rhombohedral Ga2I6InY (R3, no. 146)
functional: r2SCAN+rVV10
EFG tensor eigenvalue Vzz for Y: -0.112 ×10²¹ V/m²
ηQ(Y): 0.00
EFG tensor eigenvalue Vzz for In: 0.45 ×10²¹ V/m²
ηQ(In): 0.00
abs(CQ) for In: 8.45 MHz
frequency of the uppermost In NQR line: 1.41 MHz

rhombohedral Al3Ho (R-3m, no. 166)
functional: DFT (r2SCAN)
unscreened free-electron (Drude) plasma energy: 4.01 eV
lowest bare plasma energy over all polarisations: 3.91 eV
lowest plasmon frequency: 15.14 eV
−ε′/ε″ (633 nm): 0.01
solar absorptance at zero transmittance: 38 %
luminous transmittance of a 10 nm thick film: 15 %

orthorhombic GdAlO3 (gadolinium aluminate) (Imma, no. 74), 155Gd Mössbauer effect
functional: DFT (r2SCAN)
Gd IS (vs. SmPd3 source): 0.58 mm/s
electric quadrupole interaction parameter eQV_zz for gadolinium: -5.87 mm/s
EFG tensor eigenvalue Vzz for Gd: -13.3 ×10²¹ V/m²
ηQ(Gd): 0.60

cubic Au3LiTe4Ti (P-43m, no. 215)
functional: r2SCAN+rVV10
Au 5d electron count per atom (filled states): 9.7
mean energy of the filled gold 5d states measured from the valence band edge: -4.34 eV
Ti 3d electron count per atom (filled states): 2.9
mean energy of the filled titanium 3d states measured from the valence band edge: -2.05 eV
Te 5s electron count per atom (filled states): 1.8
mean energy of the filled tellurium 5s states measured from the valence band edge: -11.86 eV

monoclinic Au2Ba8PPd (P2/m, no. 10)
functional: DFT (r2SCAN)
shortest Ba–P bond length: 3.16 angstrom
shortest Ba–Pd bond length: 3.19 angstrom
shortest Ba–Au bond length: 3.28 angstrom

monoclinic Ag5Br12Mn (C2/m, no. 12)
functional: r2SCAN+rVV10
magnetic moment at the Mn site: 3.88 Bohr magnetons

orthorhombic Cl2S4SbTl5 (Amm2, no. 38)
functional: r2SCAN+rVV10
average Tl Bader charge: 0.66 e
average Sb Bader charge: 1.64 e
average S Bader charge: -0.87 e
average Cl Bader charge: -0.72 e

HfTi8 (I4/mmm)
functional: DFT (r2SCAN)
unscreened free-electron (Drude) plasma energy: 4.55 eV
lowest plasmon frequency: 17.22 eV
−ε′/ε″ (633 nm): 0.11
solar absorptance at zero transmittance: 40 %
luminous transmittance of a 10 nm thick film: 27 %
spectral extent of optical hyperbolicity: 0.00 eV

tetragonal AlCuPt2Y (I-4m2, no. 119)
functional: DFT (r2SCAN)
EFG tensor eigenvalue Vzz for Al: -0.52 ×10²¹ V/m²
ηQ(Al): 0.00
abs(CQ) for Al: 1.84 MHz
frequency of the uppermost Al NQR line: 0.553 MHz

Sc4Ni2RhZn (R-3m)
functional: DFT (r2SCAN)
interband imaginary permittivity ε″ at 0.5 eV: 79
interband imaginary permittivity ε″ at 0.75 eV: 38
interband imaginary permittivity ε″ at 1 eV: 18
interband imaginary permittivity ε″ at 1.25 eV: 11
interband imaginary permittivity ε″ at 1.5 eV: 11
interband imaginary permittivity ε″ at 2 eV: 8.3

TiTaNi (Fddd)
functional: DFT (r2SCAN)
magnetic moment at the Ti site: 0.22 Bohr magnetons
magnetic moment at the Ta site: -0.06 Bohr magnetons
magnetic moment at the Ni site: -0.04 Bohr magnetons

tetragonal F2OPd2 (I41/amd, no. 141)
functional: DFT (r2SCAN)
C11: 102 GPa
C12: 18.2 GPa
C13: 38.1 GPa
C33: 82.7 GPa
C44: 6.3 GPa
C66: 2.1 GPa

minyulite (KAl2(PO4)2(OH)·4H2O)
functional: r2SCAN+rVV10
average K Bader charge: 0.89 e
average Al Bader charge: 2.61 e
average H Bader charge: 0.64 e
average P Bader charge: 3.90 e
average O Bader charge: -1.51 e

orthorhombic Ni5Sc6Zn (Cmmm, no. 65)
functional: DFT (r2SCAN)
Sc-3d N(EF) per eV per Sc atom: 0.55
Ni-3d N(EF) per eV per Ni atom: 0.46
Zn-3d N(EF) per eV per Zn atom: 0.012

tetragonal Ag5DyF8 (I-4, no. 82)
functional: DFT (r2SCAN)
mean atomic volume: 13.6 Å^3/atom

Sr2MgSbAs (Cmc21)
functional: r2SCAN+rVV10 shifted to the HSE06 gap
long-wavelength index of refraction: 2.87
electronic part of the relative permittivity (εel): 8.26
589 nm refractive index: 3.47
Δn (long-wavelength limit): 0.029
birefringence Δn at 589 nm: 0.075
direct absorption onset at α = 1 μm⁻¹: 1.58 eV